Calculated properties

amorphous InGaZnO$_{4}$ quenched at 3 K/ps, O vacancy holding one H (charge 0; with one electron trapped on metals) by HSE06 on r²SCAN geometries (remark: not checked against measurements; a learned potential made the glass; such forms are almost never the stable ones; most sites may ionize in a larger cell; some sites aren't minima in HSE06; some sites have a separate and much higher structure than the next lower charge's) → standard deviation of the whole ESR pattern from In, Ga and H hyperfine splittings (mean over 13 sites) 224.6 mT, standard deviation of the whole ESR pattern from In, Ga and H hyperfine splittings (lowest of 13 sites) 65.9 mT, standard deviation of the whole ESR pattern from In, Ga and H hyperfine splittings (highest of 13 sites) 765.1 mT, scatter (1σ) of the standard deviation of the whole ESR pattern from In, Ga and H hyperfine splittings (over 13 sites) 189.4 mT